Calculated properties

HSE12+SOC gives Nb3VC2N2 (P3m1) a V/N of 10.4 A^3/atom.
DFT-r2SCAN gives FeCrNb2 (Fm-3m) a N(E) within ~0.2 eV of E_F of 0.491 states/eV per atom.
HSE12s gives NbW (Fd-3m) (lattice parameters set to TaNb values) a N(E) within ~0.2 eV of E_F of 0.782 states/eV per atom and a ⟨v_F⟩ of 6.214 10⁵ m/s.
EAM (force field) predicts that Cu2AuPd2 (C2/m) has a bulk modulus of 154 GPa.